{"compound": "sinoite (Si₂ON₂)", "system": "point defect Si_N", "method": "HSE06 hybrid DFT", "remark": "further charges may be stable", "transition level (3+/+) above Ev [eV]": 1.07, "transition level (3+/+) below Ec [eV]": 5.51, "donor level (+/0) above Ev [eV]": 1.69, "donor ionization energy (+/0) [eV]": 4.90, "acceptor ionization energy (0/−) [eV]": 3.06, "acceptor level (0/−) below Ec [eV]": 3.53}
{"compound": "BeGeN₂", "space_group": "#33", "system": "point defect N_Ge", "method": "r2SCAN with HSE06 band edges", "donor level (+/0) above Ev [eV]": 1.86, "donor ionization energy (+/0) [eV]": 3.16, "acceptor ionization energy (0/−) [eV]": 2.95, "acceptor level (0/−) below Ec [eV]": 2.08, "double acceptor level (−/2−) above Ev [eV]": 3.41, "double acceptor level (−/2−) below Ec [eV]": 1.62}
{"compound": "wurtzite GaN", "system": "Fe_Ga-In_Ga associate", "method": "r2SCAN meta-GGA", "donor level (+/0) above Ev [eV]": 0.07, "acceptor ionization energy (0/−) [eV]": 2.50}
{"compound": "RbDyO2", "space_group": "R-3m", "system": "interstitial Rb", "method": "DD-RSH-CAM", "remark": "further charges may be stable; 4f levels left out", "donor level (+/0) above Ev [eV]": 6.23, "donor ionization energy (+/0) [eV]": 0.47}
{"compound": "Na2PdO2", "space_group": "Immm", "system": "Mg on Na's site", "method": "HSE06 hybrid DFT", "remark": "further charges may be stable", "donor level (+/0) above Ev [eV]": 2.26, "donor ionization energy (+/0) [eV]": 0.84}
{"compound": "ScVO₂(SeO₃)₂", "space_group": "#14", "system": "interstitial vanadium", "method": "DD-RSH-CAM", "transition level (4+/2+) above Ev [eV]": 1.07, "transition level (4+/2+) below Ec [eV]": 4.68, "transition level (2+/−) above Ev [eV]": 3.30, "transition level (2+/−) below Ec [eV]": 2.45}
{"compound": "Cd₂SnSiAs₄", "space_group": "#82", "system": "point defect Sn_Cd, Wyckoff position 2a (0, 0, 0)", "method": "HSE06 hybrid DFT", "double donor level (2+/+) above Ev [eV]": 0.90, "double donor level (2+/+) below Ec [eV]": 0.02, "donor level (+/0) above Ev [eV]": 0.91, "donor ionization energy (+/0) [eV]": 0.00}
{"compound": "alpha-quartz SiO₂", "system": "S_O-Zr_Si associate", "method": "r2SCAN meta-GGA", "donor level (+/0) above Ev [eV]": 1.41, "acceptor ionization energy (0/−) [eV]": 6.16}
{"compound": "wurtzite AlN", "space_group": "P63mc", "system": "Ge on Al's site next to O on N's site", "method": "PBE0", "transition level (2+/0) above Ev [eV]": 3.44, "transition level (0/2−) above Ev [eV]": 5.74}
{"compound": "Bi₂Si₂O₇", "space_group": "#12", "system": "point defect Hᵢ", "method": "DD-RSH-CAM", "transition level (+/−) above Ev [eV]": 3.48, "transition level (+/−) below Ec [eV]": 1.04}
{"compound": "HfSiO₄", "space_group": "#141", "system": "Ti_Hf-V_Hf associate", "method": "PBE0", "remark": "Ti_Hf–v_Hf(-4) may not be converged; Ti_Hf–v_Hf(-5) may not be converged", "transition level (4−/5−) above Ev [eV]": 5.94}
{"compound": "wurtzite CdS", "system": "point defect Cdᵢ", "method": "HSE06 hybrid DFT", "remark": "further charges may be stable", "double donor level (2+/+) above Ev [eV]": 1.90, "double donor level (2+/+) below Ec [eV]": 0.33, "donor level (+/0) above Ev [eV]": 2.12, "donor ionization energy (+/0) [eV]": 0.11}
{"compound": "Cd₂OSe", "space_group": "#122", "system": "point defect N_O", "method": "HSE06 hybrid DFT", "remark": "further charges may be stable", "acceptor ionization energy (0/−) [eV]": 0.73, "acceptor level (0/−) below Ec [eV]": 0.11}
{"compound": "Ag₂HgI₄", "space_group": "#111", "system": "point defect Li_Hg", "method": "r2SCAN+rVV10 with HSE06 band edges", "remark": "further charges may be stable", "acceptor ionization energy (0/−) [eV]": 0.05, "acceptor level (0/−) below Ec [eV]": 1.98}
{"compound": "monoclinic ZrO₂", "system": "F_O-V_Zr associate", "method": "PBE0", "remark": "the host may rearrange around F_O–v_Zr(0); F_O–v_Zr can rearrange into a lower defect", "transition level (0/3−) above Ev [eV]": 2.18}
{"compound": "HfZrO₄", "space_group": "#7", "system": "Ta_Hf-V_Hf associate, ordered arrangement of the alloy atoms", "method": "HSE06 hybrid DFT", "remark": "the host may rearrange around Ta_Hf–v_Hf(+1); the host may rearrange around Ta_Hf–v_Hf(0)", "donor level (+/0) above Ev [eV]": 1.47, "donor ionization energy (+/0) [eV]": 4.11}
{"compound": "orthorhombic-I HfO₂", "system": "point defect V_O, on the 8c site with fractional coordinates (0.0, 0.02, 0.74)", "method": "r2SCAN with HSE06 band edges", "remark": "further charges may be stable", "double acceptor level (−/2−) above Ev [eV]": 5.66, "double acceptor level (−/2−) below Ec [eV]": 0.31}
{"compound": "anatase TiO2", "space_group": "I41/amd", "system": "interstitial K", "method": "DD-RSH-CAM", "donor level (+/0) above Ev [eV]": 4.11, "donor ionization energy (+/0) [eV]": 0.54}
{"compound": "tetradymite (Bi₂Te₂S)", "space_group": "#166", "system": "point defect Hᵢ", "method": "r2SCAN+rVV10 with HSE06 band edges", "donor level (+/0) above Ev [eV]": 0.78, "donor ionization energy (+/0) [eV]": 0.00}
{"compound": "cubic Sc₂O₃", "space_group": "#206", "system": "V_Sc-Hᵢ associate", "method": "r2SCAN meta-GGA", "remark": "the host may rearrange around v_Sc–H_i(+1)", "donor level (+/0) above Ev [eV]": 0.70}
{"compound": "BaSrTiS₄", "space_group": "#11", "system": "point defect V_S, crystallographic site 2e, x/a = 0.92, y/b = 0.25, z/c = 0.64", "method": "r2SCAN+rVV10 with HSE06 band edges", "remark": "further charges may be stable", "double donor level (2+/+) above Ev [eV]": 2.29, "double donor level (2+/+) below Ec [eV]": 0.84, "donor level (+/0) above Ev [eV]": 3.10, "donor ionization energy (+/0) [eV]": 0.03}
{"compound": "spinel Si₃N₄", "system": "point defect Cr_Si, Wyckoff position 8a (0.12, 0.12, 0.12)", "method": "r2SCAN with HSE06 band edges", "double donor level (2+/+) above Ev [eV]": 1.10, "double donor level (2+/+) below Ec [eV]": 3.65, "donor level (+/0) above Ev [eV]": 1.25, "donor ionization energy (+/0) [eV]": 3.50, "acceptor ionization energy (0/−) [eV]": 3.35, "acceptor level (0/−) below Ec [eV]": 1.40}
{"compound": "AgZnGaS₃", "space_group": "#8", "system": "point defect Ag_Zn", "method": "r2SCAN with HSE06 band edges", "acceptor ionization energy (0/−) [eV]": 0.53, "acceptor level (0/−) below Ec [eV]": 1.41}
{"compound": "ZrSiO₄", "space_group": "#141", "system": "La_Zr-Y_Zr associate", "method": "PBE0", "acceptor ionization energy (0/−) [eV]": 0.84, "double acceptor level (−/2−) above Ev [eV]": 1.18}
{"compound": "Cu2Al2TeS3", "space_group": "C2", "system": "S vacancy, site 4c at 0.25 0.28 0.74", "method": "r2SCAN with HSE06 band edges", "remark": "further charges may be stable", "transition level (2+/0) above Ev [eV]": 0.66, "transition level (2+/0) below Ec [eV]": 1.72, "acceptor ionization energy (0/−) [eV]": 1.79, "acceptor level (0/−) below Ec [eV]": 0.59}
{"compound": "β-Bi₂O₃", "system": "point defect Zr_Bi", "method": "r2SCAN with HSE06 band edges", "donor level (+/0) above Ev [eV]": 2.67, "donor ionization energy (+/0) [eV]": 0.00}
{"compound": "K₃Na₂SnP₃", "space_group": "#64", "system": "point defect Tm_Na, 8d site (0.24, 0, 0)", "method": "DD-RSH-CAM", "remark": "4f levels left out", "double donor level (2+/+) above Ev [eV]": 1.61, "double donor level (2+/+) below Ec [eV]": 0.65, "donor level (+/0) above Ev [eV]": 1.84, "donor ionization energy (+/0) [eV]": 0.42}
{"compound": "CaTe3O8", "space_group": "C2/c", "system": "O vacancy, site 8f at 0.1 0.24 0.12", "method": "r2SCAN with HSE06 band edges", "remark": "further charges may be stable; From another starting structure this defect rearranged the whole cell, so a lower form exists, its energies are upper limits, and its levels may be wrong", "transition level (2+/0) above Ev [eV]": 1.28, "transition level (2+/0) below Ec [eV]": 2.42}
{"compound": "Cu2Al2SeS3", "space_group": "C2", "system": "S vacancy, site 4c at 0.25 0.27 0.74", "method": "HSE06 hybrid DFT", "remark": "further charges may be stable", "transition level (2+/0) above Ev [eV]": 0.50, "transition level (2+/0) below Ec [eV]": 2.35, "acceptor ionization energy (0/−) [eV]": 2.01, "acceptor level (0/−) below Ec [eV]": 0.84}
{"compound": "bulk Janus 3R-MoSeS", "system": "point defect S_Mo", "method": "r2SCAN+rVV10 with HSE06 band edges", "acceptor ionization energy (0/−) [eV]": 0.63, "acceptor level (0/−) below Ec [eV]": 0.74, "double acceptor level (−/2−) above Ev [eV]": 1.13, "double acceptor level (−/2−) below Ec [eV]": 0.23}
{"compound": "CaGeSiO5", "space_group": "C2/c", "system": "N on O's site, site 8f at 0.19 0.43 0.91", "method": "DD-RSH-CAM", "acceptor ionization energy (0/−) [eV]": 3.91, "acceptor level (0/−) below Ec [eV]": 3.77}
{"compound": "RuSi₄P₄", "space_group": "#1", "system": "point defect O_P, Wyckoff position 1a (0.77, 0.64, 0.56)", "method": "HSE06 hybrid DFT", "remark": "further charges may be stable", "transition level (+/−) above Ev [eV]": 1.44, "transition level (+/−) below Ec [eV]": 0.80, "double acceptor level (−/2−) above Ev [eV]": 2.22, "double acceptor level (−/2−) below Ec [eV]": 0.02}